Q: What does rev-vdW-DF2 give for the reaction Rh(acac)(cod)* → Rh(cod)* + acac* on Rh(111) precovered with 0.6 acac per nm² (1.57 nm² cell, acac: acetylacetonate, cod: 1,5-cyclooctadiene) (remark: DFT didn't follow the whole path)?
A: The transition-state Rh–O bond length for the bond being broken is 2.74 Å, the transition-state imaginary-mode wavenumber with immobile slab atoms, sign dropped is 41 cm^-1, the net QTAIM charge on the adsorbate in the transition state is -0.43 e and the ΔE_ZPE‡ for the forward reaction is -0.04 eV.

Q: What does rev-vdW-DF2 give for the reaction Rh(acac)* + H* → Rh* + Hacac* on Si-terminated MnP-type RhSi(011) (axes b < a < c) (Hacac: acetylacetone (enol), acac: acetylacetonate) (remark: the saddle is only one stage's, and another may be higher; the barrier may be far too high, as the path may not begin at the reactant's lowest pose; DFT didn't follow the whole path)?
A: The transition-state Rh–O bond length for the bond being broken is 2.24 Å, the forming O-H bond distance at the TS is 1.28 Å, the transition-state imaginary-mode wavenumber with immobile slab atoms, sign dropped is 1004 cm^-1, the net QTAIM charge on the adsorbate in the transition state is -0.95 e and the ΔE_ZPE‡ for the forward reaction is -0.08 eV.